At the mBEEF level, CsKMg2SbAs (space group Imm2, orthorhombic) shows a V/N of 33 A^3/atom.
At the LDA level, SrBi2O4 (space group R-3m, rhombohedral) shows a V/N of 19 A^3/atom.
According to MACE-MPA-0 (machine-learned potential), K2NaBi (space group P63/mmc) has a V/N of 41 A^3/atom.
At the PBEsol level, YTiB4 (space group Pmmm, orthorhombic) shows a V/N of 10 A^3/atom.
According to LDA, Cs2SeF2Cl4 (space group I4/mmm) (+1.5% uniaxial strain along [110]) has a V/N of 24 A^3/atom.
According to PBEsol, Y2ScInN4 (space group Cmmm, orthorhombic) (-2% uniaxial strain along [010]) has a V/N of 13 A^3/atom.
At the r2SCAN level, LaInSi (space group Pmmm, orthorhombic) shows a V/N of 26 A^3/atom.
According to r2SCAN, RuGaGe (space group F-43m, cubic) has a V/N of 17 A^3/atom.